DFT results

[DFT-LDA] alpha-tin monoxide (remark: doubtful: it includes the strain energy of another functional's geometry): E_form = -1.5 eV per atom [measured: formation enthalpy = -68.4 kcal/mol (single crystal, 298 K)]
[PBE+D3] tin ditelluride (I4̄2d): E_form = -0.1 eV per atom